Calculated properties

WPtS3Se [P3m1]
functional: rVV10
B0: 50 GPa

CeSnO4 [P4/nmm], 2 + 2 superlattice
functional: r2SCAN meta-GGA
formation energy from the elements: -2.57 eV per atom

Mg2PbGeBi4 [I-4]
functional: r2SCAN meta-GGA
remark: without LO-TO splitting
top zone-centre optical mode: 244 cm⁻¹

Ta2O5 [C2/m], +2% biaxial strain in the (100) plane
functional: r2SCAN+D3(BJ)-ATM+SOC
strain energy: 6.940 meV atom⁻¹
direction-averaged in-plane stress σip (positive for tension): 3.236 GPa

CsAcSeTe [R3m], -0.8% uniaxial strain along [0001]
functional: HSE06 hybrid DFT
calculated E_gap: 2.71 eV

Ag2CdSiS4 [Pmn21], +1.6% biaxial strain in the (010) plane
functional: PET-OMAD-S+D3(BJ) (machine-learned potential)
remark: without LO-TO splitting
top zone-centre optical mode: 525 cm⁻¹

BaSrMg4 [Imm2]
functional: PET-OMat-S (machine-learned potential)
remark: without LO-TO splitting
top zone-centre optical mode: 198 cm⁻¹

CdZn2Se3 [P3m1], at 4.5 GPa
functional: Stillinger-Weber (force field)
mean atomic volume: 22.8 Å^3/atom

ZnGa2Se3S [Cm]
functional: r2SCAN meta-GGA
ω_max(Γ) of the simulation cell: 324.8 cm⁻¹
mixing energy relative to ZnGa2Se4 and ZnGa2S4 in the I-42m structure: 4.524 meV atom⁻¹

BaSn2O3 [C2/c]
functional: DFT (PBEsol)
εs: 18.4

VCo [Cmmm]
functional: DFT (PBEsol)
volumetric mass density: 8.067 g cm⁻³
average nearest-neighbor distance ⟨dNN⟩: 2.437 angstrom
unit cell dimension a: 5.649 angstrom
unit cell dimension b: 6.157 angstrom
unit-cell edge length c: 2.601 angstrom
⟨dNN⟩ (Co site, 13-fold coordination): 2.566 angstrom

Ta3Ge5As [C2]
functional: PET-MAD-S 1.6 (machine-learned potential)
formation energy from the elements: -0.19 eV per atom